{"compound": "the gas-phase ion-pair formation e⁻ + AlBr3(OMe2) → AlBr2(OMe2)⁺ + Br⁻ + e⁻", "method": "ωB97M-V//ωB97X-D3(BJ)", "remark": "not checked against measurements", "thermochemical reaction threshold ΔE(0 K) [eV]": 7.07}
{"compound": "electron-impact fragmentation of BrNO gas into the cation NBr⁺ and the atomic anion O⁻", "method": "CCSD(T)//ωB97X-D3(BJ)", "remark": "not checked against measurements", "thermochemical reaction threshold ΔE(0 K) [eV]": 14.38}
{"compound": "gas-phase dissociative ionization e⁻ + PhCN → Ph⁺ + CN + 2 e⁻", "system": "parent molecule: benzonitrile", "method": "PBE0-D3(BJ)//ωB97X-D3(BJ)", "thermochemical reaction threshold ΔE(0 K) [eV]": 14.14}
{"compound": "gas-phase DEA reaction ReO2Br + e⁻ → ReOBr + O⁻", "method": "PBE0-D3(BJ)//ωB97X-D3(BJ)", "remark": "not checked against measurements", "thermochemical reaction threshold ΔE(0 K) [eV]": 5.27}
{"compound": "gas-phase ion-pair formation e⁻ + Te(iPr)Cl → Te(iPr)⁺ + Cl⁻ + e⁻", "method": "r2SCAN-D4//ωB97X-D3(BJ)", "remark": "not checked against measurements", "thermochemical reaction threshold ΔE(0 K) [eV]": 7.15}
{"compound": "gas-phase dissociative ionization e⁻ + acnac → CH3NCCHC(O)CH3 + CH3⁺ + 2 e⁻", "system": "parent molecule: the neutral radical of the 4-methylamino-3-penten-2-onato ligand", "method": "CCSD(T)//ωB97X-D3(BJ)", "remark": "not checked against measurements", "thermochemical reaction threshold ΔE(0 K) [eV]": 11.40}
{"compound": "gas-phase dissociative ionization e⁻ + Si(O)Me → SiO⁺ + CH3 + 2 e⁻", "method": "ωB97M-V//ωB97X-D3(BJ)", "remark": "not checked against measurements", "thermochemical reaction threshold ΔE(0 K) [eV]": 12.36}
{"compound": "gas-phase dissociative ionization e⁻ + SiH3(CH2Ph) → SiH2(CH2Ph)⁺ (rearranged) + H + 2 e⁻", "method": "ωB97M-V//ωB97X-D3(BJ)", "remark": "not checked against measurements", "thermochemical reaction threshold ΔE(0 K) [eV]": 10.20}
{"compound": "gas-phase EI fragmentation OF2 + e⁻ → [OF]⁺ + F + 2e⁻", "method": "r2SCAN-D4//ωB97X-D3(BJ)", "remark": "not checked against measurements", "thermochemical reaction threshold ΔE(0 K) [eV]": 14.21}
{"compound": "the gas-phase ion-pair formation e⁻ + GeF2Br2 → GeFBr2⁺ + F⁻ + e⁻", "method": "B2GP-PLYP-D3(BJ)//ωB97X-D3(BJ)", "remark": "not checked against measurements", "thermochemical reaction threshold ΔE(0 K) [eV]": 10.20}
{"compound": "gas-phase DI process e⁻ + IrBr(CO)2 → 2e⁻ + IrBr(CO)⁺ + CO", "method": "r2SCAN-D4//ωB97X-D3(BJ)", "remark": "not checked against measurements", "thermochemical reaction threshold ΔE(0 K) [eV]": 11.84}
{"compound": "the gas-phase dissociative electron attachment e⁻ + AsHBr → AsBr + H⁻", "method": "B2GP-PLYP-D3(BJ)//ωB97X-D3(BJ)", "remark": "not checked against measurements", "thermochemical reaction threshold ΔE(0 K) [eV]": 2.15}